First-principles data

Compound, Space group, Theory, Formation enthalpy [eV per atom]
NO2F, Aea2, r2SCAN+rVV10, -0.51
Al7 Ge1 Sc3 Zn1, Cmcm, r2SCAN meta-GGA, -0.46
Co1 Ga2 Li4, R-3m, r2SCAN meta-GGA, -0.16
RbK3Hg4Sb4Te10Se2, Pm, r2SCAN meta-GGA, -0.50
F1 O2 V1, C2/m, r2SCAN+U+rVV10, -2.44
Ba2 Nb12 O32 Ta3, R3, r2SCAN meta-GGA, -2.93
Be1 Cd1 Te4 Zn2, P-4m2, r2SCAN+rVV10, -0.48
As1 Bi3 Ga4, I-42m, r2SCAN meta-GGA, -0.10